Computed values

Task: estimate the r2SCAN result for HfVB4 (P6/mmm).
Answer: density 8.57 g/cm³, energy above competing phases 41 meV/atom, cohesive energy 6.85 eV/atom and states at Fermi level 0.30 per eV per atom

Task: estimate the r2SCAN result for the thulium manganese germanide TmMn2Ge (Cmcm, orthorhombic).
Answer: density 8.03 g/cm³, energy above competing phases 21 meV/atom and states at Fermi level 0.54 per eV per atom